HSE06+D3(BJ) gives a two-dimensional crystal of HfV2SnS8 (Pm, monoclinic) (1L nanosheet) an ionisation energy of 6.5 eV. r²SCAN gives Ti3Ta2Al2C3 (R3m, rhombohedral) a mean density of states in a window of roughly ±0.4 eV centred on EF of 0.325 states/eV per atom. GGA-PBEsol predicts that a La5In3(100) slab (I4/mcm, tetragonal) (12.7 Å thick) has a work function φ of 3.3 eV. GGA-PBEsol predicts that a double perovskite strontium cobalt tungstate(100) slab (I4/m, tetragonal) (11.0 Å thick) (remark: not the ground state) has a mean density of states in a window of roughly ±0.2 eV centred on EF of 0.338 states/eV per atom, a spin polarisation in the vicinity of the Fermi level of -99.77 % and a largest local spin magnetic moment μ_spin of 2.405 μ_B. r²SCAN gives an AuIn8(100) slab (I4/mmm, tetragonal) (9.8 Å thick) an average distance from each atom to its closest neighbor of 3.013 Å, a vertical distance between the film's topmost and bottommost nuclei of 8.088 Å and a shortest interatomic distance of 2.934 Å. TPSSh predicts that a neutral Cu interstitial defect (Cu_i) in BaCrSeO6 (C2, monoclinic) (27-site supercell) (remark: doubtful) has a calculated maximum gap around the Fermi energy of 1.272 eV, a calculated gap between the highest occupied and lowest unoccupied levels of 1.272 eV, a M_tot per cell of 7 μ_B and a largest local spin magnetic moment μ_spin of 2.775 μ_B. r²SCAN+SOC predicts that a neutral S monovacancy (V_S) (site 2 of 4) in Bi5S7 (C2/m, monoclinic) (36-site supercell) has a mean density of states in a window of roughly ±0.4 eV centred on EF of 0.122 states/eV per atom. r²SCAN+rVV10 predicts that O-site F (F_O) in La4O (Pm-3m, cubic) (dopant: F, 12.5%) (remark: doubtful) has a mean density of states in a window of roughly ±0.4 eV centred on EF of 1.041 states/eV per atom. HSE06 predicts that a neutral Mo-on-In antisite (Mo_In) in Mo3InS3 (P63/m, hexagonal) (28-atom supercell, elemental reference states) (remark: doubtful: it includes the strain energy of another functional's geometry) has a ΔEf of 2.7 eV. OFR2 predicts that TiCu3AgAl (Amm2, orthorhombic) has a mean density of states in a window of roughly ±0.4 eV centred on EF of 0.341 states/eV per atom. HSE06 predicts that Sn substituting for Lu in LuVO4 (C2/c) (1 in 4) (remark: doubtful: it includes the strain energy of another functional's geometry) has a substitution energy of 7.7 eV. HSE06 gives a neutral N monovacancy (V_N) in Mn7InN2 (P4/mmm, tetragonal) (40-site supercell) a mean density of states in a window of roughly ±0.4 eV centred on EF of 0.344 states/eV per atom, a spin polarisation in the vicinity of the Fermi level of -49.84 %, a M_tot per cell of 105.3 μ_B and a largest local spin magnetic moment μ_spin of 4.010 μ_B. DD-PBE0 gives a neutral Fe-on-Al antisite in FeAlF6 (P-31c) (48-atom cell) a calculated maximum gap around the Fermi energy of 7.671 eV, a calculated gap between the highest occupied and lowest unoccupied levels of 7.671 eV, a M_tot per cell of 35 μ_B and a largest local spin magnetic moment μ_spin of 4.374 μ_B. r²SCAN gives W substituting for Ti in TiNb5 (C2/m) (1 in 4) a substitution energy of -0.2 eV. r²SCAN gives Ag-site Cd (Cd_Ag) in Mg13Ag2 (P-1, triclinic) (site fraction 1/6) a mean density of states in a window of roughly ±0.4 eV centred on EF of 0.334 states/eV per atom. r²SCAN predicts that a K2IrCl2Br4(001) slab (C2/m, monoclinic) (17.5 Å thick) has a net magnetization of 0.1 μB per atom. HSE06 gives Pt-site Rh (Rh_Pt) in L12 FePt3 (Pm-3m, cubic) (site fraction 1/24) (remark: not the ground state) a mean density of states in a window of roughly ±0.4 eV centred on EF of 0.364 states/eV per atom, a spin polarisation in the vicinity of the Fermi level of -11.30 %, a M_tot per cell of 42.65 μ_B and a largest local spin magnetic moment μ_spin of 3.817 μ_B. HSE06 predicts that ZrNi2Sn (Fm-3m, cubic) has a mean density of states in a window of roughly ±0.2 eV centred on EF of 0.323 states/eV per atom and an avg. Fermi velocity vF of 5.623 10⁵ m/s. HSE06 gives Ru substituting for Fe in WFeCo2 (P4/mmm) (1 in 8) (remark: doubtful: it includes the strain energy of another functional's geometry) a substitution energy of -1.4 eV. r²SCAN predicts that Nb-site Mn (Mn_Nb) in A15 Nb3Rh (site fraction 1/24) has a mean density of states in a window of roughly ±0.4 eV centred on EF of 0.798 states/eV per atom, a spin polarisation in the vicinity of the Fermi level of 2.69 % and a largest local spin magnetic moment μ_spin of 3.430 μ_B. GGA-PBEsol gives a Mg2GaGe(010) slab (P21/m, monoclinic) (7.9 Å thick) a work function φ of 4.2 eV. HSE06 gives a neutral Zn monovacancy (V_Zn) (site 2 of 7) in HgZn7SeTe7 (Pm, monoclinic) (32-atom supercell, elemental reference states) (remark: doubtful: it includes the strain energy of another functional's geometry) a ΔEf of 3.1 eV. r²SCAN gives a neutral O monovacancy (V_O) (next to 1 Mg, 2 Sn and 1 Zn) in MgZnSnO4 (Imma, orthorhombic) (28-site supercell) a calculated maximum gap around the Fermi energy of 1.575 eV and a calculated gap between the highest occupied and lowest unoccupied levels of 1.575 eV. HSE06 gives the (100) surface of Co2Ge3O8 (C2/m) (14.3 Å film) a net magnetization of 0.5 μB per atom. r²SCAN+SOC gives a neutral Zr-on-Ga antisite (Zr_Ga) in Zr4IrGa (P4/mcc, tetragonal) (24-site supercell) a mean density of states in a window of roughly ±0.4 eV centred on EF of 1.061 states/eV per atom. r²SCAN predicts that the (001) surface of IrPTe (Pbca) (18.3 Å film) has a conduction band minimum below the vacuum level of 4.3 eV. r²SCAN predicts that a W2RuNi2Si4(11-20) slab (P3m1, trigonal) (3.9 Å thick) has a work function φ of 4.7 eV. r²SCAN predicts that N-site P (P_N) (site 1 of 2) in Zr4N3 (P-1, triclinic) (site fraction 1/12) has a cell length a of 3.303 Å, a lattice parameter b of 5.652 Å, a c-axis lattice parameter of 5.728 Å, a mean dopant-site bond length (CN = 6) of 2.460 Å and a relative change in volume per atom of 3.868 %. r²SCAN gives Al-site In (In_Al) in magnesium aluminium oxide spinel (site fraction 1/16) (remark: doubtful) a substitution energy of 4.6 eV. GGA-PBEsol gives an Au2GeSb(100) slab (Pmmn, orthorhombic) (12.5 Å thick) a mean density of states in a window of roughly ±0.2 eV centred on EF of 0.429 states/eV per atom. HSE06 gives Li12Ta3BiO16 (R3m, rhombohedral) a calculated band-gap energy of 4.4 eV. HISS predicts that the neutral S self-interstitial (S_i) in SrSnS3 (Cmcm, orthorhombic) (30-site supercell) has a calculated maximum gap around the Fermi energy of 1.615 eV and a calculated gap between the highest occupied and lowest unoccupied levels of 1.615 eV.